manganese-containing Σ = 13 (431)[1̄11] symmetrical tilt boundary in body-centred cubic Mo, substituting for Mo, 3.95 solute atoms per nm² by GGA-PBEsol (remark: the functionals differ on the solute's moment) => Mn solute magnetic moment 1.07 μ_B